{"formula": "TaN", "sg": "No. 194", "case": "tungsten-on-tantalum substitution (W_Ta) (site 1 of 2), 1-in-16 replacement", "xc": "DFT (PBEsol)", "remark": "doubtful: it includes the strain energy of another functional's geometry", "substitution energy [eV]": 1.26}
{"formula": "ordered GaP0.5Sb0.5", "sg": "No. 156", "case": "magnesium-on-gallium substitution (Mg_Ga) (next to 3 P and 1 Sb), 1-in-18 replacement", "xc": "r2SCAN meta-GGA", "substitution energy [eV]": -0.74}
{"formula": "SiO2", "sg": "No. 1", "case": "germanium-on-silicon substitution (Ge_Si) (site 2 of 4), 1-in-8 replacement", "xc": "MACE-MPA-0 (machine-learned potential)", "substitution energy [eV]": 3.57}
{"formula": "hexagonal GeO2", "case": "hydrogen-on-oxygen substitution (H_O), 1-in-18 replacement", "xc": "PBE+D3", "remark": "doubtful: it includes the strain energy of another functional's geometry", "substitution energy [eV]": 3.44}
{"formula": "NaCrSe2", "sg": "R-3m", "case": "Mg substituting for Na, 1 in 7", "xc": "DFT (PBE)", "remark": "doubtful: it includes the strain energy of another functional's geometry", "substitution energy [eV]": 0.68}
{"formula": "ZrAl3", "sg": "No. 12", "case": "tungsten-on-zirconium substitution (W_Zr), 1-in-8 replacement", "xc": "PET-OMAD-S (machine-learned potential)", "substitution energy [eV]": 2.10}
{"formula": "GeSi2", "sg": "No. 164", "case": "gallium-on-germanium substitution (Ga_Ge), +1% biaxial strain in the (0001) plane (cubic {111}), 1 in 8 substituted", "xc": "DFT-LDA", "remark": "doubtful: it includes the strain energy of another functional's geometry", "substitution energy [eV]": 0.51}
{"formula": "Pb5Sn2S4Se3", "sg": "No. 5", "case": "phosphorus-on-sulfur substitution (P_S) (site 1 of 4), 1-in-8 replacement", "xc": "DFT (PBEsol)", "substitution energy [eV]": 1.31}
{"formula": "LaNdH6", "sg": "No. 166", "case": "lutetium-on-neodymium substitution (Lu_Nd), 1-in-4 replacement", "xc": "PET-OMat-S (machine-learned potential)", "substitution energy [eV]": 0.19}
{"formula": "ScTaO4", "sg": "C2/c", "case": "La substituting for Sc, 1 in 4", "xc": "SevenNet-l3i5 (machine-learned potential)", "substitution energy [eV]": 0.01}
{"formula": "Hf2CH", "sg": "No. 166", "case": "nitrogen-on-carbon substitution (N_C), 1-in-7 replacement", "xc": "DFT (PBEsol)", "substitution energy [eV]": -1.78}
{"formula": "Ge3N4", "sg": "P31c", "case": "O substituting for N (site 4 of 4), 1 in 16", "xc": "DFT (PBE)", "remark": "doubtful: it includes the strain energy of another functional's geometry", "substitution energy [eV]": -0.61}
{"formula": "MgCdZnO3", "sg": "No. 11", "case": "gold-on-cadmium substitution (Au_Cd), 1-in-4 replacement", "xc": "PET-OMat-S (machine-learned potential)", "substitution energy [eV]": 3.07}
{"formula": "ordered SnS1.5Se0.5", "sg": "No. 156", "case": "antimony-on-tin substitution (Sb_Sn) (site 4 of 4), 1-in-12 replacement", "xc": "DFT-LDA", "remark": "doubtful: it includes the strain energy of another functional's geometry", "substitution energy [eV]": 0.88}
{"formula": "Na3Bi", "sg": "No. 225", "case": "germanium-on-bismuth substitution (Ge_Bi), 1-in-8 replacement", "xc": "PET-OMat-S+D3(BJ) (machine-learned potential)", "substitution energy [eV]": 1.50}
{"formula": "ZrBeSi", "sg": "No. 194", "case": "aluminum-on-silicon substitution (Al_Si), 1-in-8 replacement", "xc": "DFT-LDA", "remark": "doubtful: it includes the strain energy of another functional's geometry", "substitution energy [eV]": 1.41}